DFT results

Ni3LiGe (space group Cmcm) | r2SCAN | absorption cross section per unit volume of a small sphere in water from 400 to 700 nm: 21 μm²/μm³ | absorption cross section per unit volume of a small sphere in water from 700 to 1350 nm: 5.5 μm²/μm³
NiNbP (space group Pnma) | r2SCAN | absorption cross section per unit volume of a small sphere in water from 400 to 700 nm: 11 μm²/μm³ | absorption cross section per unit volume of a small sphere in water from 700 to 1350 nm: 5.0 μm²/μm³
TlPt5P (space group P4/mmm) | r2SCAN | absorption cross section per unit volume of a small sphere in water from 400 to 700 nm: 13 μm²/μm³ | absorption cross section per unit volume of a small sphere in water from 700 to 1350 nm: 3.5 μm²/μm³
ZrYSi2 (space group Pmc21) | r2SCAN | absorption cross section per unit volume of a small sphere in water from 400 to 700 nm: 13 μm²/μm³ | absorption cross section per unit volume of a small sphere in water from 700 to 1350 nm: 5.6 μm²/μm³
Ta2C (space group Pbcn) | r2SCAN | absorption cross section per unit volume of a small sphere in water from 400 to 700 nm: 12 μm²/μm³ | absorption cross section per unit volume of a small sphere in water from 700 to 1350 nm: 4.7 μm²/μm³
ErFe2B2 (space group I4/mmm) | r2SCAN | absorption cross section per unit volume of a small sphere in water from 400 to 700 nm: 15 μm²/μm³ | absorption cross section per unit volume of a small sphere in water from 700 to 1350 nm: 5.4 μm²/μm³
Au2Hf2Mg (space group P4/mbm) | r2SCAN | absorption cross section per unit volume of a small sphere in water from 400 to 700 nm: 17 μm²/μm³ | absorption cross section per unit volume of a small sphere in water from 700 to 1350 nm: 4.6 μm²/μm³
GdScZn4 (space group P6/mmm) | r2SCAN | absorption cross section per unit volume of a small sphere in water from 400 to 700 nm: 24 μm²/μm³ | absorption cross section per unit volume of a small sphere in water from 700 to 1350 nm: 6.0 μm²/μm³
Ag5Pd5Sr2 (space group Pmmm) | r2SCAN | absorption cross section per unit volume of a small sphere in water from 400 to 700 nm: 20 μm²/μm³ | absorption cross section per unit volume of a small sphere in water from 700 to 1350 nm: 5.2 μm²/μm³
TiNb4Al (space group P21/m) | r2SCAN | absorption cross section per unit volume of a small sphere in water from 400 to 700 nm: 14 μm²/μm³ | absorption cross section per unit volume of a small sphere in water from 700 to 1350 nm: 3.6 μm²/μm³
IrBaAs (space group P213) | r2SCAN+rVV10 | absorption cross section per unit volume of a small sphere in water from 400 to 700 nm: 15 μm²/μm³ | absorption cross section per unit volume of a small sphere in water from 700 to 1350 nm: 6.6 μm²/μm³
In2Au2Ba (space group I4/mmm) | r2SCAN | absorption cross section per unit volume of a small sphere in water from 400 to 700 nm: 24 μm²/μm³ | absorption cross section per unit volume of a small sphere in water from 700 to 1350 nm: 5.0 μm²/μm³
Al2Ag3Ca (space group P6/mmm) | r2SCAN | absorption cross section per unit volume of a small sphere in water from 400 to 700 nm: 26 μm²/μm³ | absorption cross section per unit volume of a small sphere in water from 700 to 1350 nm: 5.0 μm²/μm³
YAg2Al5 (space group Immm) | r2SCAN | absorption cross section per unit volume of a small sphere in water from 400 to 700 nm: 9.3 μm²/μm³ | absorption cross section per unit volume of a small sphere in water from 700 to 1350 nm: 3.6 μm²/μm³
MgY3N (space group Pm-3m) | r2SCAN | absorption cross section per unit volume of a small sphere in water from 400 to 700 nm: 16 μm²/μm³ | absorption cross section per unit volume of a small sphere in water from 700 to 1350 nm: 7.2 μm²/μm³
LaIr3 (space group R-3m) | r2SCAN | absorption cross section per unit volume of a small sphere in water from 400 to 700 nm: 11 μm²/μm³ | absorption cross section per unit volume of a small sphere in water from 700 to 1350 nm: 3.2 μm²/μm³
MnCo3C (space group Pm-3m) | r2SCAN | absorption cross section per unit volume of a small sphere in water from 400 to 700 nm: 12 μm²/μm³ | absorption cross section per unit volume of a small sphere in water from 700 to 1350 nm: 4.5 μm²/μm³
AgPdLa2 (space group Amm2) | r2SCAN | absorption cross section per unit volume of a small sphere in water from 400 to 700 nm: 23 μm²/μm³ | absorption cross section per unit volume of a small sphere in water from 700 to 1350 nm: 7.5 μm²/μm³
InTi3O (space group Pm-3m) | r2SCAN | absorption cross section per unit volume of a small sphere in water from 400 to 700 nm: 15 μm²/μm³ | absorption cross section per unit volume of a small sphere in water from 700 to 1350 nm: 5.3 μm²/μm³
Cu2LaSi (space group P63/mmc) | r2SCAN | absorption cross section per unit volume of a small sphere in water from 400 to 700 nm: 21 μm²/μm³ | absorption cross section per unit volume of a small sphere in water from 700 to 1350 nm: 6.5 μm²/μm³
CaCuIn4 (space group Cmcm) | r2SCAN | absorption cross section per unit volume of a small sphere in water from 400 to 700 nm: 11 μm²/μm³ | absorption cross section per unit volume of a small sphere in water from 700 to 1350 nm: 2.8 μm²/μm³
Ru2MgSi (space group Cmcm) | r2SCAN | absorption cross section per unit volume of a small sphere in water from 400 to 700 nm: 18 μm²/μm³ | absorption cross section per unit volume of a small sphere in water from 700 to 1350 nm: 4.0 μm²/μm³
Sn4Ga3 (space group C2/m) | r2SCAN | absorption cross section per unit volume of a small sphere in water from 400 to 700 nm: 3.0 μm²/μm³ | absorption cross section per unit volume of a small sphere in water from 700 to 1350 nm: 0.97 μm²/μm³
BaCaPd2Zn2 (space group P-3m1) | r2SCAN | absorption cross section per unit volume of a small sphere in water from 400 to 700 nm: 27 μm²/μm³ | absorption cross section per unit volume of a small sphere in water from 700 to 1350 nm: 6.5 μm²/μm³
Bi2MoS (space group C2/m) | r2SCAN+rVV10 | absorption cross section per unit volume of a small sphere in water from 400 to 700 nm: 13 μm²/μm³ | absorption cross section per unit volume of a small sphere in water from 700 to 1350 nm: 3.2 μm²/μm³
Y4CTe3 (space group Cmmm) | r2SCAN+rVV10 | absorption cross section per unit volume of a small sphere in water from 400 to 700 nm: 12 μm²/μm³ | absorption cross section per unit volume of a small sphere in water from 700 to 1350 nm: 8.3 μm²/μm³
Pd2MgSi (space group Pnma) | r2SCAN | absorption cross section per unit volume of a small sphere in water from 400 to 700 nm: 22 μm²/μm³ | absorption cross section per unit volume of a small sphere in water from 700 to 1350 nm: 6.0 μm²/μm³
Zn6Ni6Mg (space group Immm) | r2SCAN | absorption cross section per unit volume of a small sphere in water from 400 to 700 nm: 20 μm²/μm³ | absorption cross section per unit volume of a small sphere in water from 700 to 1350 nm: 3.7 μm²/μm³
ZnSc2 (space group Cmcm) | r2SCAN | absorption cross section per unit volume of a small sphere in water from 400 to 700 nm: 19 μm²/μm³ | absorption cross section per unit volume of a small sphere in water from 700 to 1350 nm: 6.7 μm²/μm³
Ga4RhCa (space group Pmma) | r2SCAN | absorption cross section per unit volume of a small sphere in water from 400 to 700 nm: 11 μm²/μm³ | absorption cross section per unit volume of a small sphere in water from 700 to 1350 nm: 4.0 μm²/μm³
Ca2CuGa6 (space group P-3m1) | r2SCAN | absorption cross section per unit volume of a small sphere in water from 400 to 700 nm: 14 μm²/μm³ | absorption cross section per unit volume of a small sphere in water from 700 to 1350 nm: 3.3 μm²/μm³
Ta4LaN6 (space group Cmcm) | r2SCAN | absorption cross section per unit volume of a small sphere in water from 400 to 700 nm: 20 μm²/μm³ | absorption cross section per unit volume of a small sphere in water from 700 to 1350 nm: 3.3 μm²/μm³